With DFT (PBEsol), we obtain for a (100) slab of monoclinic IrBiSb [P21/c] (6.1 Å film) a surface energy γ of 0.91 J/m2.
With r2SCAN+rVV10, we obtain for a (10-10) slab of hexagonal NiIn6Bi2 [P-62m] (6.9 Å film) a surface energy γ of 0.49 J/m2.
With SCAN+rVV10, we obtain for a (100) slab of monoclinic Zr2N2O [C2/m] (15.6 Å film) (remark: doubtful: it includes the strain energy of another functional's geometry) a surface energy γ of 1.88 J/m2.
With DFT (PBEsol), we obtain for the (11-20) surface of Ba2SrAg [R3m] (9.0 Å film) a surface energy γ of 0.44 J/m2.
With DFT (r2SCAN), we obtain for a (010) slab of orthorhombic AgInTiS3 [Cmcm] (15.1 Å film) (remark: doubtful: the k-mesh, or the interpolation on it, may be too coarse) a surface energy γ of 0.45 J/m2.
Calculations on a (10-11) slab of rhombohedral ScInO [R-3m] (11.8 Å film) with hybrid DFT (HSE06) (remark: doubtful: it includes the strain energy of another functional's geometry) yield a surface energy γ of 0.77 J/m2.
Calculations on a (100) slab of tetragonal ZrNi2Si2 [I4/mmm] (11.2 Å film) with DFT (r2SCAN) yield a surface energy γ of 2.42 J/m2.
With DFT (PBEsol), we obtain for a (100) slab of orthorhombic Rb2VCl3F [Immm] (8.4 Å film) (remark: not the ground state) a surface energy γ of 0.30 J/m2.